Ti<sub>6</sub>MnS<sub>12</sub> [C2/m]
functional: r²SCAN
states at the Fermi level per eV per atom of its element (Mn 3d): 0.23
states at the Fermi level per eV per atom of its element (Ti 3d): 0.93
states at the Fermi level per eV per atom of its element (S 3p): 0.085

PdNiY<sub>4</sub> [C2/c]
functional: r²SCAN
interband ε2 (3 eV): 10
interband ε2 (5 eV): 5.8

Ba4Sr4Cu7CoO24 [Cm]
functional: r²SCAN
formation energy: -1.5 eV per atom

InBa<sub>5</sub>Te<sub>6</sub> [C2/m]
functional: r2SCAN+rVV10
formation energy: -1.7 eV per atom